DFT results

Q: What does PBEsol ΔSCF on r²SCAN+rVV10 geometries give for a surface Al atom (bonded to 7 Al, and to F of the adsorbate; 0.3 Å above the adsorbate-free surface's top heavy atom) beside intact adsorbed WF6 on clean Al(111) (coverage 0.91 per nm²) (remark: its lab check passed, but had no case like this; partly dissociated, with a bond stretched by over 18%; at best metastable, as a reacted form is lower)?
A: The binding energy of the Al 2p3/2 photoemission line (zero at the Fermi level, calibrated using one measured line) is 73.23 eV and the binding energy offset of the aluminum 2p3/2 photoemission peak from the substrate's own peak is 0.58 eV.

Q: What does RPBE ΔSCF on r²SCAN+rVV10 geometries give for an Al atom (bonded to 3 N, and to O of the surface) of intact adsorbed Al(NMe2)3 on Ir(111) with one fcc-bound O atom per four top-layer Ir atoms (2×2 periodicity) (coverage 0.98 per nm²) (remark: its lab check passed, but had no case like this; its calibration, in a metal, may not carry over)?
A: The binding energy of the Al 2p3/2 photoemission line (zero at the Fermi level, calibrated using one measured line) is 73.25 eV.

Q: What does r²SCAN ΔSCF on r²SCAN+rVV10 geometries give for an Al atom (bonded to O and 2 C, and to N of the surface) of intact adsorbed AlMe2(OiPr) on TaN(100) (cubic, clean, distorted) (coverage 0.65 per nm²) (remark: its lab check passed, but had no case like this; the thin slab distorts; the surface is metastable, as it has a lower form; the slab is probably too thin, so it may be 0.4 eV off; its calibration, in a metal, may not carry over)?
A: The binding energy of the Al 2p3/2 photoemission line (zero at the Fermi level, calibrated using one measured line) is 74.10 eV.

Task: estimate the RPBE ΔSCF on r²SCAN+rVV10 geometries result for an Al atom (in C2H6Al; bonded to 2 C, and to 2 Au of the surface) of the adsorbed product of the step AlMe3 → AlMe2* + Me* on bare Au(111) (coverage 0.86 per nm²) (remark: its lab check passed, but had no case like this; the real surface's full reconstruction is left out; its calibration, in a metal, may not carry over; the product may have lower forms).
Answer: binding energy of the Al 2p3/2 photoemission line (zero at the Fermi level, calibrated using one measured line) 72.45 eV

Q: What does r²SCAN ΔSCF on r²SCAN+rVV10 geometries give for a surface Al atom (bonded to F and 3 N; 1.8 Å below the adsorbate-free surface's top heavy atom) beside reacted ZnEt2 (split into C2H5Zn (on F) and C2H5 (on Al)) on (0001)-oriented AlN with three-quarters of a monolayer of fluorine atoms, referenced to the topmost aluminum layer (coverage 1.00 per nm²) (remark: its lab check passed, but had no case like this; the slab has an unscreened polarization field; the slab's own field lowers the top's lines by roughly 0.55 eV against the substrate's; its calibration, in a metal, may not carry over; other products may be lower)?
A: The BE(Al 2p3/2) relative to E_vac of the surface prior to adsorption (single-line experimental calibration) is 80.01 eV.

Q: What does r²SCAN ΔSCF on r²SCAN+rVV10 geometries give for a surface Al atom (bonded to 5 O; 4.1 Å below the adsorbate-free surface's top heavy atom) beside the adsorbed product of the step O-H* + SiH(NMe2)3 → O-SiH(NMe2)2* + HNMe2 on chlorinated α-Al2O3 (0001), terminal Cl at 5.1 nm⁻², bridging OH at 5.1 nm⁻² (coverage 0.73 per nm²) (remark: its lab check passed, but had no case like this; its calibration, in a metal, may not carry over; the product may have lower forms)?
A: The BE(Al 2p3/2) relative to E_vac of the surface prior to adsorption (single-line experimental calibration) is 81.48 eV.

Q: What does PBEsol ΔSCF on r²SCAN+rVV10 geometries give for an Al atom (in C4H10Al; bonded to 2 C, and to 2 F of the surface) of reacted AlEt3 (split into C4H10AlF (with F from the slab, on F) and C2H5 (on Si)) on F/Si(100)-(2×1) (1 ML, one F per dimer atom) (coverage 0.85 per nm²) (remark: its lab check passed, but had no case like this; its calibration, in a metal, may not carry over; other products may be lower)?
A: The BE(Al 2p3/2) relative to E_vac of the surface prior to adsorption (single-line experimental calibration) is 79.31 eV.

Q: What does r²SCAN ΔSCF on r²SCAN+rVV10 geometries give for an Al atom (bonded to C and 2 Cl, and to 3 Cu of the surface) of intact adsorbed AlMeCl2 on clean Cu(111) (coverage 1.14 per nm²) (remark: its lab check passed, but had no case like this; its calibration, in a metal, may not carry over)?
A: The binding energy of the Al 2p3/2 photoemission line (zero at the Fermi level, calibrated using one measured line) is 73.31 eV.